DFT results

LDA on r2SCAN+rVV10 geometries predicts that a shorted capacitor of polar (Pca21) ZrO2 (001) between W(110) electrodes (8 cation planes thick, bcc W strained to fit the film, abrupt single-domain model, polarization counted from cubic fluorite, with 1 O added for each outermost cation at its top interface, polarized away from the top interface) (remark: not checked against measurements) has an out-of-plane electric field in the film (negative if it opposes the polarization) of 0.1 MV/cm. r2SCAN+rVV10 predicts that an MFM capacitor at V = 0 (film: Pca21 Hf0.5Zr0.5O2 (001), both electrodes: Mo (110)) (8 cation planes thick, ordered alloy, bcc Mo strained to fit the film, abrupt single-domain model, polarization counted from cubic fluorite, with Zr in place of all the outermost cations at its top interface, polarized away from the top interface) (remark: not checked against measurements) has an out-of-plane electric field in the film (negative if it opposes the polarization) of -1.7 MV/cm. TASK on r2SCAN+rVV10 geometries gives a hexagonal wurtzite Al0.67Sc0.33N(0001) slab between the Ti-terminated (111) surfaces of two TiN electrodes shorted together (N = 8 cation planes, zigzag-chain ordered alloy, rock-salt TiN electrodes strained to the film, abrupt, single domain, Ru monolayer in place of the first-plane electrode metal at the top interface, polarization pointing toward the bottom interface) (remark: not checked against measurements; the electrode is strained by up to 5.6%; an electrode reconstructed) an out-of-plane electric field in the film (negative if it opposes the polarization) of -0.4 MV/cm. PBEsol on r2SCAN+rVV10 geometries gives a wurtzite ZnO(0001) capacitor with short-circuited Cu(111) electrodes (ferroelectric: 8 cation layers, single domain, electrodes: FCC Cu strained to the ferroelectric, interfaces: abrupt) (remark: not checked against measurements; sensitive to the k-mesh; a band edge is near the Fermi level in r2SCAN+rVV10, so carriers may spill into the film) an out-of-plane electric field in the film (negative if it opposes the polarization) of 2.2 MV/cm. RPBE on r2SCAN+rVV10 geometries predicts that a shorted MIM structure with ZrN(001) plates and a (001)-oriented Pca2_1 Hf0.5Zr0.5O2 insulator (d = 8 cation planes, ordered cation sublattice, B1-phase ZrN strained to be commensurate with the film, one domain, abrupt junctions, P referred to the cubic fluorite parent phase) (remark: not checked against measurements) has an out-of-plane electric field in the film (negative if it opposes the polarization) of -0.2 MV/cm. RPBE on r2SCAN+rVV10 geometries predicts that a shorted capacitor of polar (Pca21) Hf0.5Zr0.5O2 (001) between Si-ended CoSi2(001) electrodes (8 cation planes thick, ordered alloy, fluorite-type CoSi2 strained to fit the film, abrupt single-domain model, polarization counted from cubic fluorite, with 1/2 O removed and 1/2 N added for each outermost cation at its top interface, polarized toward the top interface) (remark: not checked against measurements; the electrode is strained by up to 5.1%) has an out-of-plane electric field in the film (negative if it opposes the polarization) of 2.4 MV/cm. TASK on r2SCAN+rVV10 geometries gives the TaN/o-Hf0.5Zr0.5O2/TaN stack in short circuit ((001)-oriented Pca2_1 film, Ta-terminated (111) electrodes) (8 cation planes thick, ordered alloy, rock-salt TaN strained to fit the film, abrupt single-domain model, polarization counted from cubic fluorite, with 1/2 O added and 1/2 H added for each outermost cation at its top interface, polarized toward the top interface) (remark: not checked against measurements; an electrode reconstructed) an out-of-plane electric field in the film (negative if it opposes the polarization) of 2.0 MV/cm. r2SCAN+rVV10 gives a hexagonal wurtzite Al0.75Y0.25N(0001) slab between the Hf-terminated (111) surfaces of two HfN electrodes shorted together (8 cation layers, ordered alloy whose minority cations form zigzag chains, rocksalt HfN pseudomorphic to the film, single ferroelectric domain, abrupt junctions) (remark: not checked against measurements) an out-of-plane electric field in the film (negative if it opposes the polarization) of 2.8 MV/cm. LDA on r2SCAN+rVV10 geometries predicts that a RuAl(110)/Pca2_1-Hf0.5Zr0.5O2(001)/RuAl(110) heterostructure under short-circuit boundary conditions (thickness 8 cation planes, ordered alloy, CsCl-structured RuAl at the film's in-plane lattice, abrupt single-domain model, polarization from the cubic fluorite reference, 1/2 N per outermost cation added at the top interface, P pointing down, away from the top interface) (remark: not checked against measurements) has an out-of-plane electric field in the film (negative if it opposes the polarization) of -0.4 MV/cm. RPBE on r2SCAN+rVV10 geometries gives the Rh(111)/Pca2_1-Hf0.5Zr0.5O2(111)/Rh(111) junction in short circuit (6 cation planes thick, ordered alloy, fcc Rh strained to fit the film, abrupt single-domain model, polarization counted from cubic fluorite, with 1/2 H added for each outermost cation at its top interface, polarized away from the top interface) (remark: not checked against measurements) an out-of-plane electric field in the film (negative if it opposes the polarization) of 0.1 MV/cm. PBEsol on r2SCAN+rVV10 geometries predicts that tetragonal (P4mm) PbTiO3(001) sandwiched between short-circuited Au(001) electrodes (16-cation-layer film, bottom/top termination TiO2/PbO, fcc-Au strained to the film lattice, abrupt monodomain model, upward polarization obtained by spontaneous switching of the downward state) (remark: not checked against measurements; the electrode is strained by up to 5.7%) has an out-of-plane electric field in the film (negative if it opposes the polarization) of -2.1 MV/cm. TASK on r2SCAN+rVV10 geometries predicts that the TiC/o-HfO2/TiC stack in short circuit ((001)-oriented Pca2_1 film, C-terminated (111) electrodes) (8 cation planes thick, rock-salt TiC strained to fit the film, single domain, polarization counted from cubic fluorite) (remark: not checked against measurements; an electrode reconstructed; an interface reacted) has an out-of-plane electric field in the film (negative if it opposes the polarization) of 7.4 MV/cm. PBEsol on r2SCAN+rVV10 geometries predicts that the TiN/o-HfO2/TiN stack in short circuit ((001)-oriented Pca2_1 film, Ti-terminated (111) electrodes) (8 cation planes thick, rock-salt TiN strained to fit the film, abrupt single-domain model, polarization counted from cubic fluorite, with 1 O added for each outermost cation at its top interface, polarized toward the top interface) (remark: not checked against measurements) has an out-of-plane electric field in the film (negative if it opposes the polarization) of -1.1 MV/cm. PBEsol on r2SCAN+rVV10 geometries predicts that a shorted capacitor of tetragonal (P42/nmc) ZrO2 (100) between Pt(110) electrodes (8 cation planes thick, clamped to the polar phase's lattice, pseudocubic indices, fourfold axis in the plane along the polar phase's long axis, fcc Pt strained to fit the film, abrupt single-domain model) (remark: not checked against measurements; the electrode is strained by up to 5.3%; an electrode reconstructed) has an out-of-plane electric field in the film (magnitude) of 0.2 MV/cm. RPBE on r2SCAN+rVV10 geometries gives an MFM capacitor at V = 0 (film: Pca21 Hf0.5Zr0.5O2 (111), both electrodes: Ru (0001)) (6-cation-plane ordered-alloy film, hcp Ru electrodes strained to the film's in-plane lattice, abrupt monodomain model, P referenced to cubic fluorite, top electrode's interfacial plane replaced by Pt, polarization directed away from the top interface) (remark: not checked against measurements) an out-of-plane electric field in the film (negative if it opposes the polarization) of -1.7 MV/cm. RPBE on r2SCAN+rVV10 geometries predicts that a shorted capacitor of wurtzite Al0.67Sc0.33N (0001) between Pt(111) electrodes (8 cation planes thick, ordered alloy with zigzag chains of the rarer cation, fcc Pt strained to fit the film, abrupt single-domain model, with Sc in place of all the outermost cations at its top interface, polarized away from the top interface) (remark: not checked against measurements) has an out-of-plane electric field in the film (negative if it opposes the polarization) of -1.0 MV/cm. PBEsol on r2SCAN+rVV10 geometries predicts that tetragonal (P4mm) PbZr0.5Ti0.5O3(001) sandwiched between short-circuited Ni(001) electrodes (cation-plane thickness 17, (Zr,Ti)O2 terminations, ordered Zr-Ti alloy, fcc nickel electrodes strained to the film, idealized abrupt single-domain model) (remark: not checked against measurements; carriers spilled into the film in r2SCAN+rVV10, so barriers and fields reflect a pinned band edge, not the interface) has an out-of-plane electric field in the film (negative if it opposes the polarization) of -4.3 MV/cm. TASK on r2SCAN+rVV10 geometries predicts that a shorted capacitor of wurtzite Al0.67Sc0.33N (0001) on Pt(111) and under Pd(111) (8 cation planes thick, ordered alloy with zigzag chains of the rarer cation, fcc Pt and fcc Pd strained to fit the film, abrupt single-domain model, polarized away from the top interface) (remark: not checked against measurements) has an out-of-plane electric field in the film (negative if it opposes the polarization) of 0.7 MV/cm. LDA on r2SCAN+rVV10 geometries gives the Ir(111)/Pca2_1-Hf0.5Zr0.5O2(111)/Ir(111) junction in short circuit (6 cation planes thick, ordered alloy, fcc Ir strained to fit the film, abrupt single-domain model, polarization counted from cubic fluorite, with 1 O removed for each outermost cation at its top interface, polarized away from the top interface) (remark: not checked against measurements) an out-of-plane electric field in the film (negative if it opposes the polarization) of 3.3 MV/cm. PBEsol on r2SCAN+rVV10 geometries gives a shorted capacitor of polar (Pca21) Hf0.5Zr0.5O2 (001) between W(110) electrodes (8 cation planes thick, ordered alloy, bcc W strained to fit the film, abrupt single-domain model, polarization counted from cubic fluorite, with 1 O removed for each outermost cation at its top interface, polarized away from the top interface) (remark: not checked against measurements) an out-of-plane electric field in the film (negative if it opposes the polarization) of 3.3 MV/cm. LDA on r2SCAN+rVV10 geometries gives a shorted capacitor of tetragonal (P42/nmc) Hf0.5Zr0.5O2 (100) between O-ended IrO2(100) electrodes (8 cation planes thick, ordered alloy, clamped to the polar phase's lattice, pseudocubic indices, fourfold axis in the plane along the polar phase's long axis, rutile IrO2 strained to fit the film, abrupt single-domain model) (remark: not checked against measurements; an electrode reconstructed) an out-of-plane electric field in the film (magnitude) of 0.0 MV/cm. RPBE on r2SCAN+rVV10 geometries gives a shorted capacitor of polar (Pca21) Hf0.5Zr0.5O2 (001) between N-ended TiN(111) electrodes (8 cation planes thick, ordered alloy, rock-salt TiN strained to fit the film, abrupt single-domain model, polarization counted from cubic fluorite, with 1 O added for each outermost cation at its top interface, polarized toward the top interface) (remark: not checked against measurements; an electrode reconstructed) an out-of-plane electric field in the film (negative if it opposes the polarization) of 1.0 MV/cm. PBEsol on r2SCAN+rVV10 geometries gives a short-circuited WN(0001)/Zn0.67Mg0.33O(0001)/WN(0001) capacitor with a wurtzite film and W-terminated electrodes (8 cation layers, ordered alloy with the minority cation in zigzag chains, NiAs-structure WN electrodes strained to the film's in-plane lattice, single domain) (remark: not checked against measurements; an interface reacted; carriers spilled into the film in r2SCAN+rVV10, so barriers and fields reflect a pinned band edge, not the interface) an out-of-plane electric field in the film (negative if it opposes the polarization) of -0.9 MV/cm. PBEsol on r2SCAN+rVV10 geometries predicts that a shorted capacitor of wurtzite Al0.67Sc0.33N (0001) between W(110) electrodes (8 cation planes thick, ordered alloy with zigzag chains of the rarer cation, bcc W strained to fit the film, abrupt single-domain model, with 2/3 N added for each outermost cation at its top interface, polarized away from the top interface) (remark: not checked against measurements; an electrode reconstructed) has an out-of-plane electric field in the film (negative if it opposes the polarization) of -2.5 MV/cm.